First-principles data

GGA-PBEsol predicts that monoclinic SrCaZn2Sn2 (C2/m, no. 12) (remark: doubtful) has a lattice constant c of 8.233 Å. r²SCAN gives Pd at the Ni position (Pd_Ni) (4-fold site) in orthorhombic Sr2RhNi3Sb4 (C222, no. 21) (on 1 of 9 sublattice sites) a lattice constant c of 10.21 Å, a mean distance from the doped site to its 4 nearest neighbours of 2.743 Å and a change in volume per atom of 0.706 %. HSE06 gives S at the O position (S_O) (2-fold site) in tetragonal MnHfAs2O8 (I-4m2, no. 119) (on 1 of 24 sublattice sites) (remark: not the ground state) a lattice constant c of 6.150 Å, a mean distance from the doped site to its nearest neighbour of 2.050 Å and a change in volume per atom of 4.420 %. HSE06 gives SiTe2 (P41212) (remark: doubtful: two programs disagree under PBEsol) a lattice constant c of 9.458 Å. r2SCAN+rVV10 gives Se substituting for I (site 3 of 3) in W2O3I4 (P-1) (1 in 16) (remark: doubtful: the cells may differ in a second way, such as a distortion that only some of them made, so their differences needn't come from the stated change) a lattice constant c of 8.725 Å. r²SCAN gives Lu at the Y position (Lu_Y) (site 2 of 2) in rhombohedral Y3Sc2Al2N7 (R-3m, no. 166) (on 1 of 9 sublattice sites) (remark: doubtful) a lattice constant c of 54.96 Å. r²SCAN gives Mn at the Cr position (Mn_Cr) in hexagonal Ti2Cr2AlC3 (P63/mmc, no. 194) (doped with 25% manganese) (remark: doubtful) a lattice constant c of 22.69 Å. r²SCAN predicts that monoclinic SrS6 (C2/c, no. 15) (remark: doubtful) has a lattice constant c of 9.138 Å. Measurements on CuGaS2 (chalcopyrite, I-42d) find a density of 4.35 g/cm³. r²SCAN gives orthorhombic CuGaS2 (copper gallium sulfide) (Fdd2, no. 43) a lattice constant c of 10.51 Å, a density of 4.408 g/cm³ and a mean distance to the nearest neighbour of 2.293 Å. r²SCAN gives orthorhombic SrO2 (strontium peroxide) (Cmcm, no. 63) a lattice constant c of 4.893 Å. r²SCAN gives Au at the Ir position (Au_Ir) in tetragonal ZrIr2Cu (P4/mmm, no. 123) (doped with 25% gold) a lattice constant c of 3.744 Å, a mean distance from the doped site to its 12 nearest neighbours of 2.800 Å and a change in volume per atom of 2.780 %. r²SCAN gives Te at the Cu position (Te_Cu) (site 1 of 2) in luzonite Cu3AsS4 (on 1 of 12 sublattice sites) a lattice constant c of 10.91 Å, a mean distance from the doped site to its 4 nearest neighbours of 2.595 Å and a change in volume per atom of 4.144 %. r²SCAN gives Sb at the W position (Sb_W) (site 2 of 4) in rhombohedral WSiC2 (R3m, no. 160) (doped with 25% antimony) (remark: doubtful) a lattice constant c of 66.23 Å. r²SCAN predicts that S at the O position (S_O) (3-fold site) in rhombohedral Y6BiO12 (R-3, no. 148) (doped with 8.33% sulfur) has a lattice constant c of 9.639 Å, a mean distance from the doped site to its 3 nearest neighbours of 2.634 Å and a change in volume per atom of 5.855 %. HSE06 predicts that Y substituting for V in zircon-type ScVO4 (I41/amd) (1 in 6) has a lattice constant c of 6.223 Å, a mean distance from the doped site to its 4 nearest neighbours of 2.165 Å and a change in volume per atom of 4.112 %. In the lab, C (P63/mmc) shows a = 2.46, c = 6.73 Å (graphite). r2SCAN+rVV10 predicts that 2H graphite (carbon) (remark: doubtful: the k-mesh, or the interpolation on it, may be too coarse) has a lattice constant c of 6.627 Å. In the lab, LaPdP (P63/mmc) shows a = 4.269, c = 7.909 Å (Ni2In type). r²SCAN predicts that LaPdP (P63/mmc) (remark: doubtful: the k-mesh, or the interpolation on it, may be too coarse) has a lattice constant c of 7.991 Å. HSE06 gives F substituting for Cl in Cs2SnCl2At2 (I4/mmm) (1 in 10) a lattice constant c of 19.73 Å, a mean distance from the doped site to its 2 nearest neighbours of 2.309 Å and a change in volume per atom of -1.709 %. r2SCAN+D3(BJ) predicts that Ga at the Pt position (Ga_Pt) (next to 6 S) in trigonal Sn2Pt2S5Se3 (P3m1, no. 156) (on 1 of 6 sublattice sites) (remark: doubtful: two programs disagree under rev-vdW-DF2) has a lattice constant c of 22.22 Å. r²SCAN gives As at the Si position (As_Si) in tetragonal GeSiC (I-4m2, no. 119) (on 1 of 10 sublattice sites) a lattice constant c of 14.81 Å, a mean distance from the doped site to its 2 nearest neighbours of 2.308 Å and a change in volume per atom of 1.262 %. r²SCAN predicts that Sr substituting for Ti in TiS2 (I41/amd) (1 in 8) has a lattice constant c of 10.38 Å, a mean distance from the doped site to its 6 nearest neighbours of 2.902 Å and a change in volume per atom of 10.12 %. GGA-PBEsol predicts that monoclinic Li4BaSb2 (C2/m, no. 12) (remark: doubtful) has a lattice constant c of 9.081 Å. r2SCAN+rVV10 gives W at the Re position (W_Re) in trigonal NiRe2O8 (nickel perrhenate) (P-3m1, no. 164) (on 1 of 6 sublattice sites) (remark: doubtful) a lattice constant c of 5.958 Å. r²SCAN gives S at the O position (S_O) in rhombohedral BiGaO3 (R-3, no. 148) (on 1 of 24 sublattice sites) (remark: doubtful) a lattice constant c of 20.99 Å.